Compound; Symmetry; System; Functional; Result; experimental value
zinc-blende GaAs; -; (110) facet, t_film = 8.2 Å; HSE06@PBE; electron affinity 3.66 eV; electron affinity = 4.07 eV (single crystal, (110) face, photoelectric threshold minus gap)
AlGa2B3P6; Cm; -; PBE; "hole effective mass (harmonic mean over directions) 0.291 m₀; shear modulus (VRH average) 75.36 GPa; Hill-averaged Young's modulus 181.6 GPa; highest zone-center phonon frequency of the computed cell 706.7 1/cm; energy relative to the composition-weighted average of GaBP2 and AlBP2 in their R3m forms 0.367 meV per atom; Voigt-Reuss-Hill Poisson ratio ν_VRH 0.205"; -
cubic ordered Si0.5Sn0.125Ge0.375; Pm-3m, no. 221; -; GFN1-xTB (tight binding); bulk modulus 109 GPa; -
monoclinic Hf3Zr2S9Se; Cm, no. 8; 2D sheet, 1L nanosheet; r²SCAN+D3(BJ); electron affinity 5.16 eV; -